Simulation summary

When an O atom (bonded to 2 Ga; 3.05 Å from the defect) at an O vacancy holding one H (charge -1; as H on metal; the missing O was bonded to 3 Ga; nearest metals Ga at 1.6 Å, Ga at 1.9 Å, Ga at 2.1 Å, Ga at 3.2 Å and Ga at 3.4 Å) in amorphous Ga2O3 is calculated with DFT-r2SCAN (remark: not checked against measurements; a learned potential made the glass; metals trap two of the electrons; without the cell's charged background, about 0.2 eV higher per unit of positive charge; with the core hole its sign may differ), the initial-state O 1s binding-energy shift (relative to its element's mean in the defect-free film) is -0.84 eV and the initial-state O 1s binding-energy shift (relative to the same atom without the defect) is -0.38 eV. We ran DFT-HSE06 on interstitial-type In defect near the boundary of non-crystalline HfO2 on non-crystalline In3GaZn2O8 (0.5 Å into the amorphous HfO2 from interface 1, bonded to 5 O at charge +3, bonded to 5 O + 1 Zn at charge +1, Fermi level at the VBM of amorphous In3GaZn2O8, against tetragonal In) (remark: one site in one model; includes a wider rearrangement of the stack; not converged with the cell's size; a hybrid's energy for a metal is a doubtful reference; not checked against measurements) and found that its formation energy (charge +1) is -0.03 eV. We ran harmonic transition-state theory on rev-vdW-DF2 on the reaction MoCp2Cl2* → MoCp2Cl* + Cl* on Mo(110) precovered with 5.7 CH3 per nm² (in-plane cell area 1.75 nm²) (remark: this method missed its lab check on clean surfaces' barriers; any barrier to entering the layer is left out; may be too fast, as any rise to the separated fragments isn't counted) and found that its log10 of the reaction probability per collision from the gas (300 °C, if the layer doesn't block it) is -0.1. When an O atom (bonded to 1 In and 2 Ga; 3.82 Å from the defect) at interstitial H (charge -1; as H on metal; nearest metals Ga at 1.6 Å, In at 2.0 Å, In at 3.3 Å, Ga at 3.4 Å and Ga at 3.5 Å) in amorphous InGaO_x (In/Ga = 1/5) is calculated with HSE06 on r2SCAN geometries (remark: such values missed their lab check; a learned potential made the glass; usually not the lowest form at this charge), the quadrupole coupling C_Q of ¹⁷O is 4.82 MHz. We ran DFT-r2SCAN on a complex of a vacancy on the Si sublattice and the H interstitial in α-quartz SiO2 [P3221] (ground-state configuration in each charge state) (remark: not checked against measurements) and found that its transition level above valence band (+1/0) is 1.57 eV. We ran r2SCAN ΔSCF on a Zn atom (with a share of the trapped electrons; neighbours O at 1.99, 2.00 and 2.02 Å; nearest metal Ga at 2.44 Å; 1.86 Å from the defect) at an O vacancy with one H 3.4 Å away (charge -1; as H on metal; the missing O was bonded to 3 In and 1 Ga; the metals nearest to the vacant site are Ga at 1.5 Å, Zn at 1.9 Å, Ga at 2.2 Å, Zn at 3.2 Å and Ga at 3.3 Å) in amorphous-phase InGaZnO4 (remark: not checked against measurements; a learned potential made the glass; metals trap two of the electrons, and in HSE06 such forms are almost never as stable as charge +1; without the cell's charged background, about 0.2 eV higher per unit of positive charge) and found that its core-level Zn 2p binding-energy shift (relative to its element's mean in the defect-free film) is -0.41 eV. We ran RPBE on Cu replacing Co at the coincident-site interface formed by Si-terminated CoSi2(111) and Si-terminated 3C-SiC(111) (1 solute per 1.10 nm², 9:13 surface unit cell match, twist angle 13.9°, SiC strain 1.5% and 1.5%) (remark: the same calculation in r2SCAN missed its lab check; an idealized interface, with no sites tried inside the SiC) and found that its Rice-Wang change in the work of separation per solute atom (negative if embrittling) (solute on the CoSi2 fracture surface) is -0.31 eV. When an ordered monolayer of the sulfonic acid C4H10O3S (R-SO3H → RSO3* + H*, R = butyl, H* on a surface anion) on clean MgO(100) (Γ = 3.25 molecules nm⁻², 2/cell) is calculated with optB88-vdW on rev-vdW-DF2 geometries (remark: not checked against measurements), the reaction energy per molecule (from the uncoated surface and the gas, negative if favourable) is -2.55 eV. When Os diffusing by the vacancy mechanism in Ti5Si3 [P63/mcm] (at a Ti lattice site with a paired Ti vacancy, rich limits bounded by the pure elements or by spontaneously forming vacancies, no competing compounds included) is calculated with DFT-r2SCAN (remark: this method missed its lab check; diffusion in real samples may be far faster), the activation energy of diffusion with equilibrium vacancies (Ti-rich) is 6.12 eV and the activation energy of diffusion with equilibrium vacancies (Si-rich) is 4.81 eV. When a complex of Ga on the Zr site and N on the O site in m-ZrO2 (charge +2, on the O site with 3 Zr at 2.05 to 2.16 Å, atom: Zr with 6 O at 2.03 to 2.25 Å and 1 N at 2.43 Å, 2.2 Å from the defect) is calculated with r2SCAN ΔSCF (remark: such values missed their lab check, which had only other elements), the core-level Zr 3d binding-energy shift (relative to the perfect crystal) is 0.30 eV, the initial-state part of the Zr 3d shift (relative to the perfect crystal) is 0.40 eV and the final-state (screening) part of the Zr 3d shift (relative to the perfect crystal) is -0.10 eV. When the prereaction complex for the ligand exchange PtH(CH3)(CO)2(g) + BH3(g) → PtH2(CO)2(g) + BH2CH3(g) (singlet spin state) is calculated with ωB97X-D3(BJ), the B-C distance (bond that the reaction forms) is 3.07 Å and the B-C Mayer bond order (bond that the reaction forms) is 0.00. When the gas-phase protolysis Al(CH3)3 + HBr → Al(CH3)2Br + CH4 is calculated with ωB97M-V//ωB97X-D3(BJ), the reaction enthalpy at 298 K is -172.3 kJ/mol, the Gibbs energy of reaction at 100 °C and 1 bar is -170.4 kJ/mol, the Gibbs energy of reaction at 200 °C and 1 bar is -169.9 kJ/mol, the Gibbs energy of reaction at 300 °C and 1 bar is -169.3 kJ/mol and the Gibbs energy of reaction at 400 °C and 1 bar is -168.5 kJ/mol. We ran DFT-r2SCAN on cubic SrTiO3:Mo (Pm-3m) with Mo_Ti on 3.7% of Ti sites, 6.2×10²⁰ cm⁻³ (periodic array of neutral dopants, at the undoped r2SCAN lattice, site symmetry 4/mmm, no spin-orbit coupling) (remark: not checked against measurements; another form is close in energy, and other methods may prefer it; its carriers are neither clearly free nor bound) and found that its theoretical mean energy of the majority-spin impurity band in the gap (above the valence band edge) is 1.95 eV, its theoretical bottom of the majority-spin impurity band in the gap (above the valence band edge) is 1.78 eV, its theoretical top of the majority-spin impurity band in the gap (above the valence band edge) is 2.06 eV, its filling of the majority-spin impurity band in the gap is 96 %, its share on Mo of the majority-spin impurity band in the gap is 54 % and its share on Mo's neighbors of the majority-spin impurity band in the gap is 14 %. When monoclinic P21/c HfO2 co-doped with Si (6.25%) and Sn (6.25%) on the cation sublattice (zero pressure, one Hf28Si2Sn2O64 SQS) is calculated with DFT-PBEsol (remark: not checked against measurements; the polar phase is strongly distorted), the energy relative to the polar Pca21 phase is -44.7 meV per formula unit. When a complex of F on the O site and Y on the Ti site in anatase TiO2 [I41/amd] (spin-1/2 center with charge +1 and roughly C_2v symmetry) is calculated with r2SCAN on HSE06 geometries (remark: a lower, rearranged state exists), the net spin on all the F atoms is 0.00 electrons, the net spin on all the O atoms is 1.05 electrons, the net spin on all the Ti atoms is -0.05 electrons and the net spin on all the Y atoms is 0.00 electrons. When Bi on Si's site next to Pt on Si's site in diamond cubic Si [Fd-3m] (net spin 1 μB at charge 0 and 0 μB at charge -1, in a metastable form at charge -1) is calculated with DFT-r2SCAN (remark: the spin is unsure), the mass-weighted displacement ΔQ between the charge states (0/-1) is 1.56 amu^½ Å and the largest displacement of an atom between the charge states (0/-1) is 0.07 Å. We ran rev-vdW-DF2//r2SCAN+rVV10 on the reaction WF5* → WF4* + F* (further dissociation; following WF6 → WF5* + F*; the grafted W is bonded to three Rh of the surface) on bare Rh(111) facet (A = 0.99 nm² per surface cell) (remark: not checked against measurements; its electronic state is in doubt; r2SCAN+rVV10's magnetism here may be an artefact) and found that its reaction energy is 0.13 eV. We ran DFT-r2SCAN on an In atom (bonded to 5 O at 2.05 to 2.14 Å) in amorphous InGaO_x (In/Ga = 3/1) (melt-quench model no. 8, without defects) (remark: such values missed their lab check, which had only other elements; a learned potential made the glass) and found that its quadrupole coupling C_Q of ¹¹⁵In is -101 MHz and its field-gradient asymmetry η is 0.70. We ran r2SCAN+rVV10//rev-vdW-DF2 on the reaction Ir(cod)(Cp)* → Ir(cyclo[CCH2CH2CHCHCH2CH2CH])(Cp)* + H* on Ir(100) (cod: 1,5-cyclooctadiene) (remark: this method puts whole depositions too far uphill; an adsorbate's ring lies on the surface, and has nearly left its metal) and found that its reaction energy (each species adsorbed separately) is -3.69 eV. We ran HSE06 on r2SCAN geometries on a Zn atom (bonded to 4 O; 3.32 Å from the defect) at interstitial H (charge -1; as H on metal; nearest metals Zn at 1.7 Å, In at 1.9 Å, Zn at 2.9 Å, Zn at 3.3 Å and Zn at 3.4 Å) in amorphous In-Zn oxide (In:Zn = 1:1) (remark: such values missed their lab check; a learned potential made the glass; usually not the lowest form at this charge; includes a lasting rearrangement of the glass) and found that its quadrupole coupling C_Q of ⁶⁷Zn is -18.5 MHz. We ran ωB97M-V/SMD//B3LYP-D4 on the aqueous cleavage of the Si-C bond of SiF3-CH2OH (a cluster model of a low-k film, as made or after a plasma) by F⁻ (extra explicit waters: 3, etchant: 1 M, mechanism: associative) (remark: this method missed its lab check) and found that its electronic energy of the reactant complex relative to the separated reactants is -39.7 kJ/mol, its electronic energy of the first intermediate relative to the separated reactants (adduct) is -106.7 kJ/mol, its electronic energy of the second transition state relative to the separated reactants (Si-O forms) is -83.3 kJ/mol, its electronic energy of the second intermediate relative to the separated reactants (adduct) is -95.2 kJ/mol, its electronic energy of the third transition state relative to the separated reactants (Si-C breaks and H transfer) is 19.9 kJ/mol and its electronic energy of the product complex relative to the separated reactants is -211.2 kJ/mol. When Mn diffusion along the coincidence interface of Cu(111) with bcc Ta(110) (matched at 14:10 surface cells, rotated by 10.2°, Ta strained by 3.1% and -2.7%) is calculated with DFT-PBEsol (remark: the same calculation in r2SCAN missed its lab check; an idealized interface; may depend on the cell's width), the activation energy including any defect formation (along [-101]) is 1.79 eV, the activation energy including any defect formation (along [1-21]) is 1.79 eV, the activation energy in the easiest direction minus the bulk's is -0.24 eV and the activation energy in the easiest direction minus the bulk's, plus the segregation energy is -0.43 eV. We ran HSE06-D3(BJ)//r2SCAN+rVV10 with a ωB97M-V cluster correction on the reaction CH3(g) + H* → CH4(g) (abstraction by a radical) at a surface Ge atom next to Si on H-terminated Si(001)-(2×1) (in-plane supercell area of 2.36 nm²) (remark: not checked against measurements) and found that its adsorption energy before reaction (negative if bound) is -0.15 eV, its reaction energy (from the separated reactants to the separated products) is -1.58 eV, its reaction energy (from the separated reactants to the adsorbed products, before desorption) is -1.73 eV and its desorption energy of the gaseous product is 0.15 eV. When a single Mo adatom at a type-A step edge (square microfacet) of Re(0001) is calculated with transition-state theory on r2SCAN+rVV10 (remark: this method missed its lab check on barriers), the rate per path of descending the step by a hop (25 °C) is 3.3e-07 s⁻¹, the rate per path of descending the step by a hop (100 °C) is 0.0022 s⁻¹, the rate per path of descending the step by a hop (250 °C) is 51 s⁻¹ and the rate per path of descending the step by a hop (400 °C) is 13000 s⁻¹.